Crystal, Symmetry, System, measured, Functional, Result
YRu2RhB2, Cmmm, -, -, PET-OMat-S (machine-learned potential), minimum optical phonon frequency ω_min at the Γ point (imaginary modes negative) 77.71 1/cm
NaMgBO3, P-1, -, -, DFT (PBEsol), "minimum optical phonon frequency ω_min at the Γ point (imaginary modes negative) 124.6 1/cm; orientationally averaged electronic relative permittivity ε_r,∞ 2.717; n_∞ (orientational average) 1.648"
PbGe7, P-4m2, -, -, HSE06 hybrid DFT, minimum optical phonon frequency ω_min at the Γ point (imaginary modes negative) 41.76 1/cm
fluorite ceria, -, +4.5% shear deformation between [001] and [110], "unstrained CeO2 (Fm-3m): refractive index 2.4; unstrained CeO2 (fluorite, Fm-3m): electronic permittivity 5.31", r2SCAN meta-GGA, "minimum optical phonon frequency ω_min at the Γ point (imaginary modes negative) 258.6 1/cm; orientationally averaged electronic relative permittivity ε_r,∞ 6.898; n_∞ (orientational average) 2.627"
TiZnBi, I4/mmm, +3.6% shear deformation between [110] and [001], -, r2SCAN meta-GGA, minimum optical phonon frequency ω_min at the Γ point (imaginary modes negative) 67.50 1/cm
MgZn4SSe4, R3m, -, -, PET-OMat-S (machine-learned potential), "minimum optical phonon frequency ω_min at the Γ point (imaginary modes negative) 34.60 1/cm; directionally averaged lattice thermal conductivity κ_L at 300 K 10.11 W m-1 K-1; phonon thermal conductivity perpendicular to the c-axis at 300 K 10.93 W m-1 K-1; lattice contribution to the c-axis thermal conductivity at 300 K 8.450 W m-1 K-1; isotopically pure lattice thermal conductivity κ_pure at 300 K, averaged over x, y and z 10.51 W m-1 K-1"
boron nitride, Fmm2, +1.5% shear deformation between [100] and [010], -, rVV10, minimum optical phonon frequency ω_min at the Γ point (imaginary modes negative) 748.9 1/cm
Rb2SeBr4I2, C2/m, -, -, MACE-MPA-0 (machine-learned potential), minimum optical phonon frequency ω_min at the Γ point (imaginary modes negative) 26.01 1/cm